Simulation summary

crystal  system  functional  remark  result
unimolecular decomposition of SnH$_3$(SH)(g) to SnH$_2$(SH)(g) and H(g)  -  ωB97M-V//ωB97X-D3(BJ)  not checked against measurements  BDE at 0 K 3.10 eV
amorphous Ga-Zn oxide (Ga:Zn = 5:1)  O atom (bonded to 3 Ga; 3.94 Å from the defect) at interstitial H (charge +1; as a hydroxyl; nearest metals Ga at 2.5 Å, Ga at 2.5 Å, Zn at 2.6 Å, Zn at 2.9 Å and Ga at 3.1 Å)  DFT (r2SCAN)  such values missed their lab check; a learned potential made the glass  C_Q(¹⁷O) 6.04 MHz; η (EFG) 0.56
beta-silicon nitride  Pt-for-Si substitution, charge -1, spin 1/2, about C1 symmetry, nucleus: N with 2 Si at 1.66 to 1.67 Å and 1 Pt at 1.97 Å, 1.97 Å from the atom with the most spin  hybrid DFT (HSE06)  -  site-projected net spin of p character (PAW sphere) 0.031 electrons
interstitially incorporated N$_2$ molecule in amorphous gallium-zinc oxide (Ga:Zn molar ratio of 1:1)  charge 0, as an N2 molecule, with N bonded to no metal, and N bonded to Zn at 2.29 Å  DFT (r2SCAN)  a learned potential made the glass  r(N–N) 1.094 Å; harmonic frequency of the defect's highest localized mode with the host clamped 2382 cm^-1; average Bader effective charge of the N in question -0.04 e